| crystal | symmetry | case | method | E_vac − E_VBM [eV] |
|---|---|---|---|---|
| ordered Sn0.25Si0.75C(11-20) slab | P3m1 | 8.0 Å thick layer | DFT-PBE | 4.85 |